Computed values

When Ga_C in 4H-SiC (space group P6_3mc) (polytype 4H, site C_h, q = -1, carrier scattering excluded, direction-averaged) is calculated with r²SCAN + T-matrix and Boltzmann transport (remark: this method missed its lab check on dopants that give free carriers; the defect's scattering is probably a little low; rough, as it's largely extrapolated to long waves), the lattice thermal conductivity at 300 K (1e21 defects/cm³) is 69.5 W/(m K).